crystal & space group & case & functional & remark & result \\
\hline
Ag$_{2}$Ge$_{2}$O$_{3}$ & R-3m, rhombohedral & at 3 GPa & HSE06@PBE & - & calculated lowest direct band-gap energy E$_{dir}$ 2.314 eV \\
B20 CoGe & P213 & at 6 GPa & PET-MAD-S 1.6 (machine-learned potential) & - & atomic volume 11 A^3/atom \\
ordered Sn$_{1.5}$Ge$_{1.5}$N$_{4}$ & R-3m, rhombohedral & - & PBE & - & shear modulus (VRH average) 121.7 GPa; modulus of elasticity (Hill average) 297.0 GPa; elastic stiffness c11 353.0 GPa; elastic stiffness c12 91.72 GPa; elastic stiffness c13 76.71 GPa \\
C5Si7 & P3m1 & at 6 GPa & PBEsol & doubtful: the k-mesh, or the interpolation on it, may be too coarse & atomic volume 11 A^3/atom \\
SnSi3Ge4 & Cm & +0.8% biaxial strain in the (001) plane & PBE & - & unit cell dimension a 13.46 angstrom; length of lattice vector b 8.155 angstrom; unit-cell edge length c 9.691 angstrom; mass density 4.274 g cm⁻³; mean nearest-neighbor separation 2.458 angstrom; shortest Si nearest-neighbour distance 2.412 angstrom \\
Co$_{3}$Au$_{3}$Sn$_{2}$ & R3m, rhombohedral & - & MACE-MPA-0 (machine-learned potential) & - & atomic volume 18 A^3/atom \\
ordered Ge$_{0.5}$Sn$_{0.5}$O$_{2}$ & Cmmm, orthorhombic & - & MS2 & - & atomic volume 11 A^3/atom \\
Hf$_{2}$TiNbO$_{8}$ & Cm, monoclinic & - & PW91 & - & formation energy -3.2 eV/atom \\
HfZr$_{2}$Nb$_{2}$N$_{5}$ & R3m, rhombohedral & at 4 GPa & r2SCAN & - & mean density of states in a window of roughly ±0.2 eV centred on E$_{F}$ 0.335 states/eV per atom \\
ordered Cd$_{0.5}$Hg$_{0.5}$Se$_{0.5}$Te$_{0.5}$ & P3m1, trigonal & - & MACE-MPA-0 (machine-learned potential) & - & bulk modulus K 37 GPa \\
SnSb2Te4 & - & sheet, +1.5% uniaxial strain in its plane, at right angles to a shortest lattice vector & PBE0@PBE & - & ionization potential (IP) 5.2 eV \\
ordered PbS$_{0.25}$Se$_{0.75}$ & P4/mmm, tetragonal & -3% uniaxial strain along [001] & GFN1-xTB (tight binding) & - & atomic volume 25 A^3/atom \\